DFT results

compound, space group, system, method, remark, result
interstitial H in amorphous In-Ga-Zn oxide (In:Ga:Zn = 1:1:4), -, mean over 9 sites with 2 Zn around the site, hybrid DFT (HSE06), a learned potential made the glass; not checked against measurements; in r2SCAN it would probably ionise first at some sites, "lowest single-jump barrier, M–H → M′–H, charge -1 0.58 eV"
CCl3 + H⁺ + 2e⁻ channel in the electron ionization of gas-phase CHCl3, -, -, ωB97M-V//ωB97X-D3(BJ), -, thermodynamic threshold energy at 0 K 17.40 eV
the reaction MoO2Cl2* → MoOCl2* + O* on Mo(110) precovered with 5.3 H per nm², -, 1.12 nm² cell, optB88-vdW//rev-vdW-DF2, the same calculation in rev-vdW-DF2 missed its lab check on clean surfaces' barriers, "Ea,app (from the gas-phase reactant) -4.59 eV; transition-state energy relative to that on the clean surface, both referenced to the gas phase 0.12 eV"
additional N atom in a-W2N, -, "in one cell, at the most stable site, with nearby atoms W 2.09, W 2.09, W 2.09, W 2.14, W 2.19 Å away, without zero-point energy", DFT (r2SCAN), "not checked against measurements; the glass itself settled at a site, which makes this unsure; a learned potential made the glass", "solution energy Es per dissolved atom at the energetically preferred site, from N2 gas -1.37 eV"
"unsaturated bond on a Si atom bonded to three N atoms, close to the interface of Si3N4 on the polar faces of GaN", -, "5.1 Å into the amorphous Si3N4 from interface 2, the N face, (000-1), of GaN against Si3N4, total charge 0, reaction: Si• + H2 → Si-H + H", LC-ωPBE, one path at one site in one model; not checked against measurements, "Ea,fwd 0.44 eV; reverse activation energy 0.24 eV; reaction energy (negative = exothermic) 0.20 eV"
"one adsorbed Rh atom at a B-type step (triangular, {111}-like step face) on Rh(111)", -, -, transition-state theory on RPBE with PBEsol's prefactor, "the same calculation in r2SCAN+rVV10 missed its lab check on barriers; only a scale, as the barrier is under 3 kT", terrace hopping rate per path at 400 °C 1.1e+11 s⁻¹
aqueous [MoCl(OH)5]²⁻, -, "octahedral, triplet", ωB97M-V/SMD//B3LYP-D4 with 12 explicit outer waters, -, Σq_IAO(outer H2O) -0.68 e
clean Si(001)-2×1, -, "reaction Si3H8(g) → SiH(SiH3)2* + H* (dissociative adsorption) at the two atoms of one dimer (bare Si and bare Si), 2.36 nm² cell", r2SCAN+rVV10, -, "ΔE_ZPE of the intrinsic activation barrier (adsorbed state → TS) -0.01 eV; ZPE(TS) − ZPE(separated reactants) 0.00 eV; change in zero-point energy on adsorption, before reaction 0.00 eV; zero-point vibrational contribution to the energy of reaction, with the separated reactants as the zero of energy and the product as the final state 0.03 eV"
amorphous In-Zn oxide (In:Zn = 1:1), -, "O atom (bonded to 2 In and 2 Zn; 3.37 Å from the defect) at interstitial H (charge -1; as H on metal; nearest metals In at 2.0 Å, In at 2.0 Å, Zn at 2.8 Å, In at 2.9 Å and In at 3.8 Å)", HSE06 on r2SCAN geometries, such values missed their lab check; a learned potential made the glass; usually not the lowest form at this charge, ¹⁷O quadrupolar coupling constant C_Q -2.93 MHz
HfO2 (polar orthorhombic Pca2₁) doped with Mn on 3.12% of the cation sublattice and charge-balanced by vacancies on 1.56% of O sites, -, "stress-free cell, one SQS of composition Hf31MnO63, uniform +P to -P reversal, polar ↔ spacer layers", r2SCAN+rVV10, -, "mean anion displacement between the two polarization states, relative to the cations 0.555 Å; path-averaged Z* per anion -1.95 e"
HfZrO4, Pc, "interstitial nitrogen, polar orthorhombic phase, Hf and Zr in alternate (001) planes, charge -3, on the O site with 2 Zr at 2.04 to 2.16 Å and 1 Hf at 2.13 Å, atom: N with 2 Hf at 2.07 to 2.14 Å, 2 Zr at 2.10 to 2.24 Å and 4 O at 2.32 to 2.53 Å, part of the defect", r2SCAN ΔSCF, "such values missed their lab check; metastable, as the same atoms form a lower defect", N 1s core-level binding energy shift relative to substitutional N on the O site in charge state -1 -0.60 eV; N 1s initial-state CLS vs. N_O (q = -1) -0.52 eV; N 1s XPS shift due to final-state effects (referenced to nitrogen substituting for oxygen in the -1 charge state) -0.08 eV
amorphous InGaZnO4 (a-InGaZnO4), -, "In atom (bonded to 5 O; 3.88 Å from the defect) at interstitial H (charge -1; as H on metal; nearest metals Ga at 1.6 Å, Zn at 1.8 Å, Ga at 2.9 Å, In at 3.0 Å and Ga at 3.2 Å)", HSE06 on r2SCAN geometries, "such values missed their lab check, which had only other elements; a learned potential made the glass; usually not the lowest form at this charge", ¹¹⁵In quadrupole coupling C_Q (eQV_zz/h) 283 MHz